compound  space group  functional  G$_{VRH}$ [GPa]  Young's modulus (Voigt–Reuss–Hill average) [GPa]  ω$_{max}$(Γ) of the simulation cell [cm^-1]  Poisson's ratio from the Hill-averaged bulk and shear moduli  longitudinal wave velocity of the polycrystalline aggregate [km s⁻¹]  transverse elastic wave velocity in the polycrystal [km s⁻¹]
Na$_{2}$InGaSe$_{4}$  I$\bar{4}$, No. 82  PET-MAD-S 1.6 (machine-learned potential)  8.55  23.26  243.5  0.360  3.135  1.464